{"compound": "W-Rh-Ga compound WRh2Ga", "space_group": "I4/mmm", "method": "PBEsol", "density of states within about 0.2 eV of the Fermi level [states/eV per atom]": 0.746, "mean Fermi velocity [10⁵ m/s]": 3.202}